Simulation summary

We ran CCSD(T)//ωB97X-D3(BJ) on gaseous AuCl3 (name: gold trichloride) and found that its adiabatic electron affinity is 4.48 eV.

We ran rev-vdW-DF2 on the elementary step AlH(CH3)2* → AlH(CH3)* + CH3* over the Al termination of Al3Ta(110) in the presence of preadsorbed tantalum (17.9 atoms/nm²) (supercell area of 1.4 nm²) (remark: the barrier may be too high, as the path starts above the reactants' lowest state; further bonds break past the saddle) and found that its Al-C distance in the transition state (breaking bond) is 2.40 Å, its magnitude of the transition state's imaginary frequency (rigid slab) is 131 cm-1, its net Bader charge on the adsorbate in the transition state is -0.61 e and its zero-point correction to the forward barrier is -0.01 eV.